Simulation summary

amorphous SiO2 with a surface OH density of 4.1 nm⁻², band of the antisymmetric deformation of CH3 bonded to O (6 modes per cell) at the reacting site after the step O-H* + Si(nPr)(OMe)3 → O-Si(OMe)3* + C3H8, supercell cross-section 1.5 nm²; PBEsol (remark: not checked against measurements; one small patch, and a learned potential made the glass; the product may have lower forms); infrared intensity (per cell, field normal to the surface) 17 km/mol